Calculated properties

Calculations on a neutral F vacancy in AgCu2BiF8 (space group I422) (24-atom cell, from the pure elements) with r²SCAN yield an energy of formation of 3.76 eV.